First-principles data

[HSE06] Ti3TaNi2 intermetallic (Fmm2): average volume per atom = 15 Å³ per atom
[LDA] Hf3Se8Te (R-3m): average volume per atom = 25 Å³ per atom